| Crystal | Symmetry | Case | Theory | Remark | Lowest optical phonon at the zone centre (negative if imaginary) [cm⁻¹] |
|---|---|---|---|---|---|
| ordered AlP₀.₆₂₅As₀.₃₇₅ | #6 | - | GFN1-xTB (tight binding) | - | 63.42 |
| BaMg₂Bi₂ | #164 | +2.4% axial strain along [0001] at fixed cross-section | LDA | - | 50.68 |
| Pb₂HfNbO₆ | #123 | - | MACE-MPA-0 (machine-learned potential) | - | -66.83 |
| WC-type molybdenum mononitride | #187 | - | r2SCAN | - | 494.8 |
| ordered In₀.₅Ga₀.₅Sb | #156 | uniaxial strain ε = +1.5% along [11̄00] | PET-OMAD-S (machine-learned potential) | - | 33.72 |
| Sr₂TiMnO₆ | #123 | - | PET-OMat-S (machine-learned potential) | not the ground state | -37.39 |
| ScPb₂TaO₆ | #38 | uniaxial strain ε = -1% along [001] | MACE-MPA-0 (machine-learned potential) | - | 36.64 |
| CoAgCu | Imm2 | - | SevenNet-0 (machine-learned potential) | - | 99.08 |